RPBE on r²SCAN geometries run on RuAl in Pm-3m, Fe migration by the vacancy mechanism, on Al's site, paired with a vacancy of Al, rich limits set by the pure elements or spontaneous vacancies, ignoring other compounds (remark: the same calculation in r2SCAN missed its lab check; the vacancy wasn't relaxed in its final electronic state; diffusion in real samples may be far faster) finished: Q with thermal equilibrium vacancies (Ru-rich limit) = 5.85 eV, Q with thermal equilibrium vacancies (Al-rich limit) = 7.12 eV
scalar-relativistic r²SCAN run on free pair of neutral molybdenum and palladium atoms, lowest-lying state found, central collision (b = 0), energy in the centre-of-mass frame (remark: not checked against measurements) finished: r_min at 1000 eV = 0.688 Å, r_min at 3000 eV = 0.4877 Å
scalar-relativistic r²SCAN run on free pair of neutral beryllium and tin atoms, minimum-energy electronic state among those found finished: HOMO eigenvalue at an interatomic distance of 1.5 Å = -5.03 eV, HOMO eigenvalue at an interatomic distance of 1.6 Å = -5.12 eV, HOMO eigenvalue at an interatomic distance of 1.8 Å = -5.29 eV, HOMO eigenvalue at an interatomic distance of 2 Å = -5.09 eV, HOMO eigenvalue at an interatomic distance of 2.2 Å = -4.88 eV
ωB97M-V//r²SCAN+rVV10 run on fluorinated monoclinic HfO2(-111), with 18.3 F per nm², ligand transfer F* + AlCl(CH3)2 → CH3* + AlFCl(CH3), which hands CH3 to a top Hf atom (originally bonded to 5 F and 3 O), 1.31 nm² cell (remark: not checked against measurements; other bonds change too; the starting site has a lower form; the surface is metastable, as it has a lower form) finished: ΔE_rxn (separated reactants → separated products) = 0.38 eV, ΔE_rxn (separated reactants → adsorbed products, before desorption) = -1.11 eV, desorption energy (E_des) of the gas-phase product = 1.49 eV
transition-state theory with Eckart tunneling on r²SCAN-D4//ωB97X-D3(BJ) run on SiHCl3 + SiH2 → SiH2ClSiHCl2 (insertion, gas phase) (remark: the same calculation in ωB97M-V missed its lab check on rates; overstated, as the saddle lies below the reactants; may be far slower at low pressure) finished: base-10 logarithm of the limiting high-pressure rate constant k_∞ in cm³ molecule⁻¹ s⁻¹ at 100 °C = -9.4, base-10 logarithm of the limiting high-pressure rate constant k_∞ in cm³ molecule⁻¹ s⁻¹ at 200 °C = -9.7, base-10 logarithm of the limiting high-pressure rate constant k_∞ in cm³ molecule⁻¹ s⁻¹ at 300 °C = -10.2, base-10 logarithm of the limiting high-pressure rate constant k_∞ in cm³ molecule⁻¹ s⁻¹ at 400 °C = -10.6
transition-state theory on optB88-vdW//r²SCAN+rVV10 run on bare (110) face of molybdenum, reaction [C5HF6O2]* + MoO2Cl2 → Cl* + [C5HF6O2]MoO2Cl* at a full inhibitor layer of hexafluoroacetylacetone (enol) (bound by Hhfac → C5HO2F6* + ½ H2; 2.6 per nm²), 1.54 nm² periodic slab, gas held at 10 Pa (remark: not checked against measurements; no saddle was found; the product can fall back, so it assumes a further step that takes 1 s; the products lie above the transition state; with estimated vibrations) finished: log10 of net reaction events per site per second at 250 °C, disregarding competing reactions = -21.8, log10 of net reaction events per site per second at 400 °C, disregarding competing reactions = -20.1, log10 of net reaction events per site per second at 550 °C, disregarding competing reactions = -19.0
r²SCAN run on amorphous In-Ga-Zn oxide (In:Ga:Zn = 3:1:1), Ga atom (bonded to 4 O; 3.44 Å from the defect) at an O vacancy (charge +2; the missing O was bonded to 2 In and 2 Zn; nearest metals Zn at 2.2 Å, In at 2.4 Å, In at 2.5 Å, Zn at 2.7 Å and Ga at 3.4 Å) (remark: such values missed their lab check; a learned potential made the glass; the sign means little, as η is near 1) finished: gallium-71 quadrupolar coupling C_Q = -9.0 MHz, electric-field-gradient (EFG) asymmetry η = 0.93
rev-vdW-DF2 run on a 6-atom Rh cluster on monolayer MoTe2, unreacted with the surface (remark: the same calculation in r2SCAN+rVV10 missed its lab check; rests on an intact structure that is metastable against reacting with the surface; the flat form isn't level) finished: energy of the heaped or upright form less the flat-lying form = -0.84 eV
CCSD(T)//ωB97X-D3(BJ) run on gas-phase reaction NH3 + Si(CH3)(OSiH3)3 → CH4 + Si(NH2)(OSiH3)3, second reactant: a molecular model of a methyl; surface modeled: a low-k organosilicate (remark: not checked against measurements) finished: activation enthalpy at 298 K relative to the separated reactants on the singlet surface = 211.5 kJ mol⁻¹
PBEsol on r²SCAN geometries run on RuTi intermetallic in Pm-3m, Mo(Ti) (remark: not checked against measurements) finished: solution energy of Mo relative to bulk Mo and bulk Ti = 1.96 eV
HSE06 on r²SCAN geometries run on a-InGaZnO4 (low density, 5.53 g/cc), Zn atom (with a share of the trapped electrons; neighbours O at 1.88 Å; H at 1.64 Å; nearest metal In at 2.58 Å; 1.64 Å from the defect) at an O vacancy holding one H (charge -1; as H on metal; the missing O was bonded to 1 Ga and 2 Zn; nearest metals Zn at 1.8 Å, Zn at 2.5 Å, Ga at 2.7 Å, Zn at 3.4 Å and Ga at 3.8 Å) (remark: such values missed their lab check; a learned potential made the glass; metals trap two of the electrons, and in HSE06 such forms are almost never as stable as charge +1) finished: ⁶⁷Zn quadrupolar coupling constant C_Q = 51.2 MHz, electric-field-gradient (EFG) asymmetry η = 0.15
r²SCAN+rVV10 run on single Au adatom on a free-standing h-BN monolayer containing a divacancy (remark: this method missed its lab check) finished: binding energy at the most stable site, relative to the free atom (positive = bound) = 6.04 eV, ΔE_TS for atom permeation, referenced to the gas-phase atom = -5.91 eV, lowest-energy-site energy with respect to bulk gold = -2.22 eV, energy at the through-sheet saddle point with respect to bulk gold = -2.10 eV, energy at the most stable site relative to an adatom on the pristine sheet = -5.49 eV, energy relative to an adatom on the pristine sheet at the transition state for passing through = -5.37 eV
rev-vdW-DF2 with spin-orbit coupling run on a 4-layer stack of BN in Ab Bc Cb Ba stacking, sites lettered from the bottom, anions in capitals (remark: not checked against measurements) finished: vacuum-aligned VBM at K (upper-side vacuum) = -5.762 eV, contribution of layer 1 from the bottom to the valence band maximum = 100 %, contribution of layer 2 from the bottom to the valence band maximum = 0.00 %, contribution of layer 3 from the bottom to the valence band maximum = 0.00 %, contribution of layer 4 from the bottom to the valence band maximum = 0.00 %, conduction band minimum at M relative to the top vacuum level = -1.633 eV
a collision-limit estimate on ωB97M-V//PBE0-D3(BJ) run on gas-phase reaction AlEt2Cl → AlEtCl + Et (remark: not checked against measurements) finished: upper-bound log10 k(p→∞) at 200 °C, with k in s⁻¹ = -15.9, upper-bound log10 k(p→∞) at 300 °C, with k in s⁻¹ = -9.6, upper-bound log10 k(p→∞) at 400 °C, with k in s⁻¹ = -5.1
r²SCAN+rVV10 run on Si(100)(2×1)-H (one H atop each dimer atom) with 6.8 Br per nm² substituted for H, removal of one surface atom as SiBr2(g), 1.18 nm² slab cell (remark: not checked against measurements; an upper bound) finished: removal energy of the most easily removed site found, with surface species providing any ligands = 5.60 eV
CCSD(T)//ωB97X-D3(BJ) run on gas-phase negative ion formation via e⁻ + BiBr2 → BiBr⁻ + Br (remark: not checked against measurements) finished: thermochemical onset at 0 K = 0.43 eV